Computed values

InN₂Y (space group I4₁/amd) / PET-OMAD-S+D3(BJ) (machine-learned potential) (remark: without LO-TO splitting) / highest zone-center phonon frequency 512 cm⁻¹
AlNi₂Si₂ (space group P3̄m1) / MACE-MPA-0 (machine-learned potential) (remark: without LO-TO splitting) / highest zone-center phonon frequency 386 cm⁻¹
AlInRaTe₄ (space group I222), uniaxially strained by +1.2% along [100] / r²SCAN (remark: without LO-TO splitting) / highest zone-center phonon frequency 307 cm⁻¹
HfK₂Li₂Se₄ (space group C2/m) / PET-OMat-S (machine-learned potential) (remark: without LO-TO splitting) / highest zone-center phonon frequency 413 cm⁻¹
H₆PdSr (space group R3̄m), uniaxially strained by -1.5% along [0001] / r²SCAN (remark: without LO-TO splitting) / highest zone-center phonon frequency 2037 cm⁻¹
AlAsO₄ (space group I4₁/amd) / GGA-PBEsol (remark: without LO-TO splitting) / highest zone-center phonon frequency 915 cm⁻¹
Sn3SSe5 (space group R3), +1.2% shear strain between [1-100] and [11-20] / rVV10 (remark: without LO-TO splitting) / highest zone-center phonon frequency 260 cm⁻¹
InPt₂Zn (space group Pmm2) / PET-OMat-S (machine-learned potential) (remark: without LO-TO splitting) / highest zone-center phonon frequency 182 cm⁻¹
Ca3Sc4O9 (space group R3) / r²SCAN (remark: without LO-TO splitting) / highest zone-center phonon frequency 720 cm⁻¹
ICl3 (space group P-1) / PBEsol+D3 (remark: without LO-TO splitting) / highest zone-center phonon frequency 333 cm⁻¹
Hf₃P₄V (space group P3m1) / PET-OMat-S (machine-learned potential) (remark: without LO-TO splitting) / highest zone-center phonon frequency 387 cm⁻¹
C₂NTi₃ (space group I4/mmm) / HSE (remark: without LO-TO splitting) / highest zone-center phonon frequency 693 cm⁻¹
Br₂FLa (space group P6₃/mmc) / rVV10 (remark: without LO-TO splitting) / highest zone-center phonon frequency 302 cm⁻¹
stannite CuInS₄Zn₂, uniaxial [110] strain of +2.4%, laterally clamped / GGA-PBEsol (remark: without LO-TO splitting) / highest zone-center phonon frequency 323 cm⁻¹
Cd₃SSe₃TeZn₂ (space group Cm), uniaxial [010] strain of +2%, laterally clamped / GGA-PBEsol (remark: without LO-TO splitting) / highest zone-center phonon frequency 292 cm⁻¹
CrF₆Ni (space group R3̄) / SevenNet-0 (machine-learned potential) (remark: not the ground state; without LO-TO splitting) / highest zone-center phonon frequency 487 cm⁻¹
In2Al3P5 (space group I-4m2), at 1 GPa / r²SCAN (remark: without LO-TO splitting) / highest zone-center phonon frequency 457 cm⁻¹
Hg₄MgS₄Se (space group R3m), (0001) biaxial strain, ε = +1.6% / r²SCAN (remark: without LO-TO splitting) / highest zone-center phonon frequency 348 cm⁻¹
Cu2CdSiSe4 (space group Pmn21), +3% uniaxial strain along [010] / GGA-PBEsol (remark: without LO-TO splitting) / highest zone-center phonon frequency 400 cm⁻¹
Ca₂FN₂ (space group C2/c), (001) biaxial strain, ε = +2% / GGA-PBEsol (remark: without LO-TO splitting) / highest zone-center phonon frequency 1253 cm⁻¹
Ge₂Rh₂Ti (space group I4/mmm) / PET-OMat-S (machine-learned potential) (remark: without LO-TO splitting) / highest zone-center phonon frequency 325 cm⁻¹
Ba2Zn3CdO6 (space group C2) / SevenNet-l3i5 (machine-learned potential) (remark: without LO-TO splitting) / highest zone-center phonon frequency 546 cm⁻¹
Cu₂HgS₂SeSiTe (space group Cm) / GGA-PBEsol (remark: without LO-TO splitting) / highest zone-center phonon frequency 445 cm⁻¹
Mg₂NSb (space group R3̄m) / r²SCAN (remark: without LO-TO splitting) / highest zone-center phonon frequency 488 cm⁻¹
CMoNTi₃ (space group Amm2) / HSE (remark: without LO-TO splitting) / highest zone-center phonon frequency 752 cm⁻¹
MgPb₃S₂Se₂ (space group R3̄m) / GGA-PBEsol (remark: without LO-TO splitting) / highest zone-center phonon frequency 244 cm⁻¹
Mg₂Pd₃Zn (space group P4/mmm) / HSE12 (remark: without LO-TO splitting) / highest zone-center phonon frequency 296 cm⁻¹
Se₄Te₂Ti₃ (space group P3m1), keeping the Hf₃Se₄Te₂ lattice / r2SCAN+D3(BJ) (remark: without LO-TO splitting) / highest zone-center phonon frequency 276 cm⁻¹
CdGaSbSe (space group R3m) / GGA-PBEsol (remark: without LO-TO splitting) / highest zone-center phonon frequency 223 cm⁻¹
Al₂CaMgPd₂ (space group P3̄m1) / GGA-PBEsol (remark: without LO-TO splitting) / highest zone-center phonon frequency 326 cm⁻¹
LiNiSiY (space group F4̄3m), keeping the LiYPdSi lattice / r²SCAN (remark: without LO-TO splitting) / highest zone-center phonon frequency 351 cm⁻¹
S₂TeZn₃ (space group I4̄m2) / PET-OMat-S (machine-learned potential) (remark: without LO-TO splitting) / highest zone-center phonon frequency 290 cm⁻¹